Calculated properties

## LaAl<sub>2</sub>C<sub>2</sub> [P-3m1, #164]
DFT-r2SCAN results
ΔH<sub>f</sub>: -0.42 eV/atom